With DFT (r2SCAN), we obtain for NiFe in P$\bar{6}$m2 an electronic DOS at the Fermi energy of 0.65 per eV per atom.